DFT results

| Crystal | Symmetry | Case | Functional | Remark | Mean outward shift of the defect site's first shell of neighbours [Å] | Largest shift of a host atom [Å] |
|---|---|---|---|---|---|---|
| Ba6PtAu2Zn | R3 | neutral Ba vacancy (site 1 of 2), 30-atom cell | r²SCAN | - | -0.674 | 2.584 |
| tetragonal MnAu2Al | P4/mmm | neutral Mn antisite on the Al site (Mn_Al), supercell of 32 atoms | r²SCAN | not the ground state | 0.028 | 0.094 |
| hexagonal CaPtAs | P-6m2 | neutral Pt antisite on the As site (Pt_As) (site 2 of 2), supercell of 36 atoms | r²SCAN | - | 0.150 | 0.152 |
| hexagonal Zr3Nb2MoN6 | P-6m2 | neutral Mo antisite on the Zr site (Mo_Zr) (site 2 of 2), supercell of 48 atoms | r²SCAN | - | -0.046 | 0.050 |
| rhombohedral SrLa2HfO6 | R3 | neutral La monovacancy (V_La) (site 1 of 2), supercell of 40 atoms | r²SCAN | - | 0.428 | 0.479 |
| triclinic Hf5ZrTi2N4 | P1 | neutral Ti monovacancy (V_Ti), supercell of 36 atoms | r²SCAN | - | 0.039 | 0.102 |
| MoCo4Pt | F-43m | neutral Pt vacancy, 24-atom cell | r²SCAN | doubtful | 0.003 | 0.046 |
| trigonal Ca2Zn6Si3 | P31m | neutral Zn monovacancy (V_Zn) (4-fold site), supercell of 33 atoms | GGA-PBEsol | - | -0.158 | 0.183 |
| Cd5ZnS4Se2 | Pmm2 | neutral Zn-on-Cd antisite (next to 3 S and 1 Se), 24-atom cell | r²SCAN | - | -0.160 | 0.166 |
| rhombohedral CdZn6Se7 | R3m | neutral Cd antisite on the Zn site (Cd_Zn) (site 3 of 6), supercell of 42 atoms | r²SCAN | - | 0.155 | 0.218 |
| triclinic Sb2SnSe5 | P1 | neutral Sb monovacancy (V_Sb) (site 1 of 2), supercell of 32 atoms | r2SCAN+D3(BJ) | - | -0.549 | 1.878 |
| tetragonal La2AgCu3Al4 | P-4m2 | neutral La antisite on the Cu site (La_Cu) (4-fold site), supercell of 30 atoms | r²SCAN | - | 0.403 | 0.407 |
| tetragonal LaCoGe | P4/nmm | neutral Ge monovacancy (V_Ge), supercell of 24 atoms | GGA-PBEsol | - | 0.059 | 0.107 |
| tetragonal VZn2Ga | P4/mmm | neutral Zn antisite on the Ga site (Zn_Ga), supercell of 32 atoms | r²SCAN | - | -0.012 | 0.034 |
| orthorhombic ordered In0.6Ga0.4N | Imm2 | neutral In monovacancy (V_In) (site 1 of 2), supercell of 30 atoms | HSE | - | 0.193 | 0.354 |
| monoclinic La3Pt2Si4 | C2/m | neutral La monovacancy (V_La) (site 1 of 2), supercell of 27 atoms | r²SCAN | - | 0.029 | 0.084 |
| hexagonal MgZr6Sn | P-6m2 | neutral Zr monovacancy (V_Zr) (site 1 of 2), supercell of 24 atoms | r²SCAN | - | -0.029 | 0.133 |
| trigonal BaScV2O8 | P-3m1 | neutral Sc antisite on the vanadium site (Sc_V), supercell of 36 atoms | r²SCAN | - | 0.241 | 0.543 |
| hexagonal Ta3V2CN4 | P-6m2 | neutral C antisite on the N site (C_N) (next to 6 Ta), supercell of 40 atoms | r²SCAN | - | -0.007 | 0.013 |
| tetragonal MgScCo4B4 | P4/mmm | neutral B monovacancy (V_B) (site 1 of 2), supercell of 40 atoms | r²SCAN | - | 0.066 | 0.205 |
| monoclinic Ag5F6 | C2/m | neutral Ag monovacancy (V_Ag) (site 1 of 3), supercell of 33 atoms | GGA-PBEsol | - | 0.385 | 0.408 |
| tetragonal Cd4SSeTe2 | P-4m2 | neutral Te antisite on the Se site (Te_Se), supercell of 32 atoms | r²SCAN | - | 0.132 | 0.134 |
| monoclinic CaY2HfP4 | P2/m | neutral Hf antisite on the Y site (Hf_Y) (site 1 of 2), supercell of 32 atoms | r²SCAN | - | -0.119 | 0.129 |
| tetragonal Ru2PtGa3 | P4/mmm | neutral Pt monovacancy (V_Pt), supercell of 24 atoms | r²SCAN | - | -0.018 | 0.037 |
| trigonal Ti2SiMoC4 | P3m1 | neutral Ti monovacancy (V_Ti) (site 2 of 4), supercell of 48 atoms | r²SCAN | - | 0.224 | 0.425 |
| orthorhombic WPt2Ge3 | Pmc21 | neutral Pt antisite on the Ge site (Pt_Ge) (next to 2 Pt and 4 W), supercell of 24 atoms | r²SCAN | - | 0.094 | 0.222 |
| hexagonal Pd5AuIn3 | P63/mcm | neutral Au monovacancy (V_Au), supercell of 36 atoms | r²SCAN | - | -0.068 | 0.315 |
| orthorhombic Ti3WMo2B4 | Amm2 | neutral Mo monovacancy (V_Mo), supercell of 30 atoms | r²SCAN | - | 0.036 | 0.106 |
| hexagonal Nb5Pt3O | P63/mcm | neutral O monovacancy (V_O), supercell of 36 atoms | r²SCAN | - | 0.013 | 0.081 |
| orthorhombic Zr3GaO | Cmcm | neutral O monovacancy (V_O), supercell of 30 atoms | r²SCAN | - | 0.026 | 0.140 |
| tetragonal La7Bi3N2 | I4/mmm | neutral Bi monovacancy (V_Bi) (12-fold site), supercell of 24 atoms | r²SCAN | - | -0.017 | 0.053 |
| orthorhombic Ta2NbN3 | Amm2 | neutral Nb monovacancy (V_Nb), supercell of 30 atoms | r²SCAN | - | 0.114 | 0.137 |